Calculated properties

orthorhombic Cu1 Na2 S4 Sb1 (Pmm2) by DFT (r2SCAN) -> density 2.989 g cm⁻³, ⟨d_NN⟩ 2.467 Å
cubic Si3 Zr1 (Pm-3m) by DFT-PBEsol -> density 4.730 g cm⁻³, ⟨d_NN⟩ 2.793 Å, a 3.949 Å, avg. NN distance at the Zr site (12 neighbors) 2.793 Å
Ta3Mo5 (P4/mmm) by DFT (r2SCAN) -> density 12.95 g cm⁻³, ⟨d_NN⟩ 2.744 Å, a 3.193 Å, unit cell dimension c 12.87 Å, avg. NN distance at the Ta site (14 neighbors) 2.961 Å
tetragonal Ag2 Si2 U1 (P4/nmm) by DFT-PBEsol -> density 9.349 g cm⁻³, ⟨d_NN⟩ 2.595 Å, d_avg (Ag site to first-shell neighbours) 2.508 Å
tetragonal Cr2 Ni1 Zn1 (P4/mmm) by DFT-PBEsol -> density 8.109 g cm⁻³, ⟨d_NN⟩ 2.411 Å, a 3.410 Å, unit cell dimension c 4.016 Å, avg. NN distance at the Zn site (12 neighbors) 2.560 Å
monoclinic Cd1 O6 Sn4 Zn1 (Pm) by DFT (r2SCAN) -> density 5.735 g cm⁻³, ⟨d_NN⟩ 2.090 Å, a 5.755 Å, length of lattice vector b 4.063 Å, unit cell dimension c 9.275 Å, angle between the a and c axes of the conventional cell 91.83 degrees
orthorhombic Au1 Cs2 P1 (Cmcm) by hybrid DFT (HSE06) -> density 5.745 g cm⁻³, ⟨d_NN⟩ 3.027 Å, a 10.97 Å, length of lattice vector b 7.697 Å, unit cell dimension c 6.762 Å, avg. NN distance at the P site (2 neighbors) 2.401 Å
CdTlSbS (R3m) by DFT-PBEsol -> density 6.345 g cm⁻³, ⟨d_NN⟩ 2.672 Å, a 4.455 Å, unit cell dimension c 21.49 Å, avg. NN distance at the Tl site (4 neighbors) 2.742 Å
monoclinic Co2 Ni3 Pt1 Sn6 (Pm) by DFT (r2SCAN) -> density 9.859 g cm⁻³, ⟨d_NN⟩ 2.554 Å, a 6.358 Å, length of lattice vector b 3.647 Å, unit cell dimension c 8.735 Å, angle between the a and c axes of the conventional cell 92.41 degrees
monoclinic WSe3 (tungsten triselenide) (C2/m) by DFT-PBEsol -> density 7.764 g cm⁻³, ⟨d_NN⟩ 2.456 Å, a 9.195 Å, length of lattice vector b 8.708 Å, unit cell dimension c 9.102 Å, angle between the a and c axes of the conventional cell 98.94 degrees
BaNaNiF6 (C2) by DFT-PBEsol -> density 3.949 g cm⁻³, ⟨d_NN⟩ 1.986 Å, a 5.428 Å, length of lattice vector b 9.688 Å, unit cell dimension c 5.327 Å, angle between the a and c axes of the conventional cell 90.70 degrees
trigonal ordered HfSe0.5S0.5 (P-3m1) by DFT (r2SCAN) -> density 10.76 g cm⁻³, ⟨d_NN⟩ 2.662 Å, a 3.388 Å, unit cell dimension c 29.05 Å, avg. NN distance at the Hf site (6 neighbors) 2.669 Å
LiNaBi2S4 (P2/m) by DFT-PBEsol -> density 5.386 g cm⁻³, ⟨d_NN⟩ 2.797 Å, a 6.874 Å, length of lattice vector b 3.978 Å, unit cell dimension c 6.889 Å, angle between the a and c axes of the conventional cell 109.5 degrees
tetragonal ordered In0.5Ga0.5Se (P4/mmm) by DFT (r2SCAN) -> density 6.173 g cm⁻³, ⟨d_NN⟩ 2.824 Å, a 4.039 Å, unit cell dimension c 5.648 Å, avg. NN distance at the Ga site (6 neighbors) 2.845 Å
monoclinic Hf1 O8 Ti1 Zr2 (C2) by r2SCAN+D3(BJ) -> density 5.593 g cm⁻³, ⟨d_NN⟩ 2.031 Å, a 9.085 Å, length of lattice vector b 6.368 Å, unit cell dimension c 5.510 Å, angle between the a and c axes of the conventional cell 90.39 degrees
BaRu2Ga5 (Immm) by DFT (r2SCAN) -> density 6.801 g cm⁻³, ⟨d_NN⟩ 2.568 Å, a 4.301 Å, length of lattice vector b 7.113 Å, unit cell dimension c 10.98 Å, avg. NN distance at the Ru site (7 neighbors) 2.503 Å
B2 MnPd, -2.4% biaxial strain in the (001) plane by DFT-PBEsol (remark: not the ground state) -> density 9.221 g cm⁻³, ⟨d_NN⟩ 2.666 Å, minimum distance from Mn to its nearest neighbors 2.666 Å, distance from Mn to its farthest first-shell neighbor 2.666 Å, out-of-plane strain normal to (001) 5.526 %
Ga2TeSe (P3m1) by HSE06+D3 -> density 5.160 g cm⁻³, ⟨d_NN⟩ 2.506 Å, a 3.923 Å, unit cell dimension c 33.41 Å, avg. NN distance at the Ga site (4 neighbors) 2.536 Å
rhombohedral Ga5 Pt2 (R-3m) by DFT (r2SCAN) -> density 9.871 g cm⁻³, ⟨d_NN⟩ 2.544 Å, a 4.071 Å, unit cell dimension c 25.98 Å, d_avg (Ga site to first-shell neighbours) 2.742 Å
hexagonal Ga1 Rh1 Zr1 (P63/mmc) by DFT (r2SCAN) -> density 8.860 g cm⁻³, ⟨d_NN⟩ 2.674 Å, a 4.458 Å, unit cell dimension c 5.747 Å, min. NN distance for Rh 2.574 Å
rhombohedral RbIBr2 (rubidium dibromoiodide) (R-3m) by hybrid DFT (HSE06) -> density 2.774 g cm⁻³, ⟨d_NN⟩ 2.909 Å, a 5.621 Å, unit cell dimension c 24.43 Å, avg. NN distance at the Rb site (6 neighbors) 3.521 Å; vs lab value: RbIBr2 (orthorhombic, Pnma): density 3.84 g/cm³
monoclinic ordered NbSe0.5S0.5 (Cm) by DFT (r2SCAN) -> density 7.344 g cm⁻³, ⟨d_NN⟩ 2.545 Å, a 6.727 Å, length of lattice vector b 6.806 Å, unit cell dimension c 12.20 Å, angle between the a and c axes of the conventional cell 106.0 degrees
cubic Cu1 Fe2 Si1 (Fm-3m) by DFT-PBEsol -> density 7.912 g cm⁻³, ⟨d_NN⟩ 2.402 Å, a 5.547 Å, avg. NN distance at the Cu site (8 neighbors) 2.402 Å
hexagonal SiS2 (silicon disulfide) (P63/mmc) by r2SCAN+D3(BJ) -> density 2.835 g cm⁻³, ⟨d_NN⟩ 2.352 Å, a 3.215 Å, unit cell dimension c 12.06 Å, min. NN distance for Si 2.352 Å; vs lab value: SiS2 (Ibam): density 2020 kg/m³, or 2.02 g/cm³ (298 K)
tetragonal Hg3 Se5 Sn3 Te1 (P4mm) by DFT (r2SCAN) -> density 7.757 g cm⁻³, ⟨d_NN⟩ 2.874 Å, a 4.181 Å, unit cell dimension c 18.13 Å, avg. NN distance at the Hg site (6 neighbors) 2.981 Å
orthorhombic Ba1 Ge3 S4 (Cmmm) by DFT (r2SCAN) -> density 4.338 g cm⁻³, ⟨d_NN⟩ 2.769 Å, a 8.111 Å, length of lattice vector b 11.37 Å, unit cell dimension c 4.013 Å, avg. NN distance at the Ge site (6 neighbors) 2.801 Å
tetragonal ordered In0.5Ga0.5Te (I4/mcm) by DFT-PBEsol -> density 6.405 g cm⁻³, ⟨d_NN⟩ 2.826 Å, a 8.264 Å, unit cell dimension c 6.677 Å, min. NN distance for Ga 2.655 Å
monoclinic Br5 Fe1 Li2 (Cm) by DFT-PBEsol -> density 3.677 g cm⁻³, ⟨d_NN⟩ 2.478 Å, a 10.31 Å, length of lattice vector b 8.484 Å, unit cell dimension c 10.18 Å, angle between the a and c axes of the conventional cell 107.8 degrees
tetragonal Pd2 Ru1 V1 (P4/mmm) by DFT-PBEsol -> density 11.07 g cm⁻³, ⟨d_NN⟩ 2.637 Å, a 3.730 Å, unit cell dimension c 3.935 Å, avg. NN distance at the Pd site (12 neighbors) 2.686 Å
MgGeZn4O6 (P3) by DFT-PBEsol -> density 5.011 g cm⁻³, ⟨d_NN⟩ 1.973 Å, a 5.670 Å, unit cell dimension c 5.409 Å, avg. NN distance at the Ge site (4 neighbors) 2.054 Å
trigonal Ga2 S2 Se3 Zn2 (P-3m1) by rev-vdW-DF2 -> density 4.895 g cm⁻³, ⟨d_NN⟩ 2.391 Å, a 3.796 Å, unit cell dimension c 15.53 Å, avg. NN distance at the Ga site (4 neighbors) 2.412 Å
orthorhombic Al6 Lu1 Y2 Zn6 (Fmmm) by DFT-PBEsol -> density 5.683 g cm⁻³, ⟨d_NN⟩ 2.570 Å, a 5.683 Å, length of lattice vector b 10.93 Å, unit cell dimension c 17.06 Å, avg. NN distance at the Lu site (16 neighbors) 3.229 Å